Calculated properties

Task: estimate the PBEsol result for Pd3Bi2Te2 [R-3m].
Answer: bulk modulus K 87 GPa

In the lab, Pd (Fm-3m) shows a bulk modulus of 189 GPa (fcc).
Task: estimate the r2SCAN result for fcc Pd.
Answer: bulk modulus K 187 GPa

Experiment gives SiC (phase not stated) a bulk modulus of 227 GPa.
Task: estimate the LDA result for 2H-SiC [P63mc] (started as wurtzite).
Answer: bulk modulus K 229 GPa

Q: What does r²SCAN+rVV10 give for trigonal GeSc₄Te₇ [P-3m1, #164]?
A: The bulk modulus K is 32 GPa.